Task: estimate the optB88-vdW//r2SCAN+rVV10 result for an inhibitor layer of 1,3-diisopropylimidazol-2-ylidene (bound by IiPr → C9H15N2* + ½ H2) on bare TiN(100) (1.78 nm² cell) (remark: r2SCAN+rVV10 missed its lab check on layers' densities and losses; its electronic state is in doubt).
Answer: reaction energy per added molecule (from 0 to 0.6 per nm²) -1.51 eV

Task: estimate the HSE06-D3(BJ)//r2SCAN+rVV10 result for the reaction HfCp(NMe2)3 → Hf(C5H5)(NMe2)2* + NMe2* (HfCp(NMe2)3 = (cyclopentadienyl)tris(dimethylamido)hafnium) on (-111) facet of monoclinic HfO2 bearing 2.3 terminal and 2.3 bridging hydroxyl (OH) groups per square nanometer (cell footprint 1.31 nm²) (remark: r2SCAN+rVV10 missed its lab check on barriers).
Answer: activation barrier (from the adsorbed state) 0.46 eV and transition-state energy (relative to the separated reactants) -1.18 eV

Q: What does transition-state theory on rev-vdW-DF2//r2SCAN+rVV10 give for the reaction CHO2* + H2 → HCOOH + H* at a full inhibitor layer of HCOOH (bound by HCOOH → CHO2* + ½ H2; 7.4 per nm²) on bare (110) face of tungsten (in-plane cell area 1.48 nm², pressure of the gas 10 Pa) (remark: r2SCAN+rVV10 missed its lab check on layers' densities and losses)?
A: The Arrhenius activation energy of desorption of the gaseous product (250 °C) is 0.94 eV and the log10 of the rate constant of desorption of the gaseous product in s⁻¹ (250 °C) is 8.2.

Task: estimate the ωB97M-V//r2SCAN+rVV10 result for the reaction O-H* + Hf(MeCp)2Me(OMe) → O-Hf(MeCp)2Me* + MeOH (Hf(MeCp)2Me(OMe) = methoxo(methyl)bis(methylcyclopentadienyl)hafnium) on amorphous SiO2 dried to 1.4 free OH per nm², with strained Si atoms exposed (cell footprint 1.45 nm²) (remark: r2SCAN+rVV10 missed its lab check on barriers; one patch of a glass that a learned potential made; the slab has a lower form).
Answer: activation barrier (from the adsorbed state) 1.70 eV and transition-state energy (relative to the separated reactants) -0.70 eV

Task: estimate the optB88-vdW//r2SCAN+rVV10 result for the reaction Ru(tmm)(CO)3 → C7H5O3Ru* + H* (by C-H scission; Ru(tmm)(CO)3 = tricarbonyl(trimethylenemethane)ruthenium) at a full inhibitor layer of (3-aminopropyl)triethoxysilane (bound by APTES → SiC9H22NO3* + ½ H2; 1.3 per nm²) on bare (0001) face of ruthenium (cell footprint 1.57 nm²) (remark: not checked against measurements).
Answer: transition-state energy (relative to the separated reactants) -0.05 eV, activation barrier (from the adsorbed state) 0.70 eV, shift of the transition-state energy by the inhibitor (inhibited less uninhibited surface, each at its best site) 2.68 eV and reaction energy (from the separated reactants to the adsorbed products) -0.71 eV

Q: What does rev-vdW-DF2//r2SCAN+rVV10 give for the reaction C3H7O* + H2 → iPrOH + H* at a full inhibitor layer of isopropanol (bound by iPrOH → C3H7O* + ½ H2; 3.4 per nm²) on bare Cu(111) (1.48 nm² cell) (remark: r2SCAN+rVV10 missed its lab check on layers' densities and losses)?
A: The activation barrier (from the adsorbed state) is 0.55 eV, the transition-state energy (relative to the separated reactants) is 0.48 eV, the reaction energy (from the separated reactants to the adsorbed products) is -0.30 eV, the reaction energy (from the separated reactants to the separated products) is 0.18 eV and the desorption energy of the gaseous product is 0.47 eV.